DFT results

Crystal; Space group; Case; Method; Result
L12 TiPt3; Pm-3m; -; r²SCAN-L; D(E) averaged from about 0.4 eV below to about 0.4 eV above EF 0.733 states/eV per atom
MoPd₂; I4/mmm; -; LDA+U; D(E) averaged from about 0.4 eV below to about 0.4 eV above EF 0.759 states/eV per atom
Pd3Te8; R-3; neutral Te-on-Pd antisite, 33-atom cell; PBEsol; D(E) averaged from about 0.4 eV below to about 0.4 eV above EF 0.510 states/eV per atom
ScPt₆Al; P4/mmm; Bᵢ⁰ defect, periodic cell with 32 atoms; rev-vdW-DF2; D(E) averaged from about 0.4 eV below to about 0.4 eV above EF 0.483 states/eV per atom
Hf₃N; R-3c; -; r²SCAN+SOC; D(E) averaged from about 0.4 eV below to about 0.4 eV above EF 0.596 states/eV per atom
Ge₅Si₂C; Pm; -; HSE06; D(E) averaged from about 0.4 eV below to about 0.4 eV above EF 0.051 states/eV per atom
full-Heusler Rh₂NiSn; -; -; PBEsol; "D(E) averaged from about 0.4 eV below to about 0.4 eV above EF 1.232 states/eV per atom; largest single-site spin moment (m_max) 0.599 μB"
YRu₂Ga₂C; P4/mmm; -; r2SCAN; D(E) averaged from about 0.4 eV below to about 0.4 eV above EF 0.420 states/eV per atom
SrIn₆Ga₂; P4/mmm; -; r2SCAN; D(E) averaged from about 0.4 eV below to about 0.4 eV above EF 0.410 states/eV per atom
Ta10Nb2Ru3; Cm; -; HSE06; D(E) averaged from about 0.4 eV below to about 0.4 eV above EF 0.511 states/eV per atom
Pt₃AuSb₈; R-3; Sn_Sb defect (next to 1 Au, 2 Pt and 1 Sb), 1 in every 16 substituted; PBEsol; D(E) averaged from about 0.4 eV below to about 0.4 eV above EF 0.268 states/eV per atom
Mg₃Tl₄Al₂; C2/m; -; r2SCAN; D(E) averaged from about 0.4 eV below to about 0.4 eV above EF 0.369 states/eV per atom